DFT results

diamond-cubic Ge, complex formed by a substitutional C atom and a substitutional N atom, at the measured lattice, charge 0, spin 1/2, about C3v symmetry, nucleus: Ge with 4 Ge at 2.45 Å, 5.78 Å from the atom with the most spin, mean of 3 alike | HSE06 (remark: the isotropic part lacks core polarization) | germanium-73 hyperfine tensor eigenvalue closest to zero -2.05 MHz | germanium-73 hyperfine tensor eigenvalue with the middle absolute value -2.30 MHz | ⁷³Ge A-tensor eigenvalue of largest magnitude -4.93 MHz
zinc-blende Si₀.₅Ge₀.₅, Co replacing Si, an ordered alloy, charge -2, spin 3/2, about Td symmetry, nucleus: Ge with 1 Co at 2.36 Å and 3 Si at 2.39 Å, 2.36 Å from the atom with the most spin, mean of 4 alike | HSE06 (remark: the isotropic part lacks core polarization) | germanium-73 hyperfine tensor eigenvalue closest to zero -5.60 MHz | germanium-73 hyperfine tensor eigenvalue with the middle absolute value -5.60 MHz | ⁷³Ge A-tensor eigenvalue of largest magnitude -5.97 MHz